Calculated properties

Formula; Space group; Method; Remark; Lowest zone-centre optic mode frequency (negative when imaginary) [cm-1]
Al5P2Sb3; R3m; PET-OMat-S+D3(BJ) (machine-learned potential); -; 36.59
Zr4SnC2Sb; P-6m2; PET-OMat-S (machine-learned potential); -; 68.88
IrCo2Cu2Al5; C2/m; SevenNet-0 (machine-learned potential); -; 30.92
AuCuIn4; P4/mmm; MACE-MPA-0 (machine-learned potential); -; 57.56
Bi2Sb4S4Te5; Cm; PET-MAD-S 1.6+D3(BJ) (machine-learned potential); -; -50.21
La3NPBi; P21/m; PET-OMat-S (machine-learned potential); -; 44.72
ZrTa5Nb4; P4/mmm; DFT (PBEsol); -; 34.38
Ru3Rh; Imm2; MACE-MPA-0 (machine-learned potential); -; 131.6
Rh5Ni4; I4/mmm; DFT (PBEsol); -; 137.7
ZrTi3C2S2; P3m1; PET-OMat-S (machine-learned potential); -; 129.7
Cs2AuMnBr6; I4/mmm; DFT (PBEsol); -; 17.96
In2BiO5; C2/c; DFT (PBEsol); -; -272.8
Fe7Co; I4/mmm; MACE-MPA-0 (machine-learned potential); -; 176.8
Fe2Al3; I4/mmm; DFT (PBEsol); -; 190.5
Pd4Cu5; Immm; PET-MAD-S 1.6 (machine-learned potential); -; 43.34
Ba2HgPSb; P21/m; DFT (PBEsol); -; 34.61
Mg8PdAu2; Immm; DFT (PBEsol); -; 52.18
ZrCuAl; P-62m; EAM (force field); doubtful: it relaxed to a cell whose proportions differ from the given one's by over 8%; 102.4
Mg5Ag4Cu; P4/mmm; DFT (PBEsol); -; 57.03
TlCdAsBr6; P312; SevenNet-l3i5 (machine-learned potential); -; 21.46
YPt2Ge; P63/mmc; PET-OMat-S (machine-learned potential); -; 62.11
La5AgZn4; P4/mmm; PET-OMat-S (machine-learned potential); -; 35.52
BaInGa2Ge; C2; MACE-MPA-0 (machine-learned potential); doubtful: it relaxed to a cell whose proportions differ from the given one's by over 8%; 46.15
TiNiGe2; P4/nmm; MACE-MPA-0 (machine-learned potential); -; 84.66
Y3PtGa3Sn2; P-62m; MACE-MPA-0 (machine-learned potential); -; 49.98
CuV2F12; P-1; PET-OMat-S+D3(BJ) (machine-learned potential); -; 75.08
ZrPd4Al3; R-3m; DFT (PBEsol); -; 79.67
Ta4MoCr; P4/mmm; DFT (PBEsol); -; 37.23
La2Rh; R-3m; DFT (PBEsol); doubtful: it relaxed to a cell whose proportions differ from the given one's by over 8%; 73.99
Mo3RuCo2Si3; P3m1; DFT (PBEsol); -; -66.05
CoNi3Cu2; P4mm; PET-OMat-S (machine-learned potential); -; 97.13
MoNi2Cu; P4/mmm; SevenNet-0 (machine-learned potential); doubtful: it relaxed to a cell whose proportions differ from the given one's by over 8%; 152.1